When the reaction [C6H6N]* + MoO2Cl2 → Cl* + [C6H6N]MoO2Cl at a full inhibitor layer of aniline (bound by aniline → C6H6N* + ½ H2; 3.9 per nm²), less one molecule per cell, on Mo(110) with a (2×1) overlayer of 0.5 ML O in threefold hollow sites (1.82 nm² supercell) is calculated with optB88-vdW//r2SCAN+rVV10 (remark: not checked against measurements; a lower path may exist; the top may be a constrained point on the way into the layer), the apparent barrier (transition state vs. separated reactants) is -0.43 eV.